{"formula": "Na3PuO4", "sg": "Cmmm", "xc": "DFT (r2SCAN)", "energy separation to the next valence band of the same spin [eV]": 0.00}